Calculated properties

CrSe2 (P63/mmc), at 600 K
functional: r²SCAN+rVV10
median group velocity of heat-carrying phonons along the direction of lowest thermal conductivity: 1.4 km s⁻¹
τ_median of heat carriers along the axis of smallest κ: 45 ps

hexagonal WMo3Se2S6 (P-6m2), T/K = 300
functional: r²SCAN+rVV10
median phonon group velocity (heat-carrying modes, κ_max direction): 2.7 km s⁻¹
median relaxation time of heat-carrying phonons along the highest-κ direction: 46 ps

CsLiHgS2 (Cmme), at 300 K
functional: r²SCAN+rVV10
median phonon group velocity (heat-carrying modes, κ_max direction): 1.2 km s⁻¹
median relaxation time of heat-carrying phonons along the highest-κ direction: 8.0 ps

monoclinic Se2S (C2), T/K = 600
functional: r²SCAN+rVV10
median group velocity of heat-carrying phonons along the direction of lowest thermal conductivity: 1.0 km s⁻¹
τ_median of heat carriers along the axis of smallest κ: 2.4 ps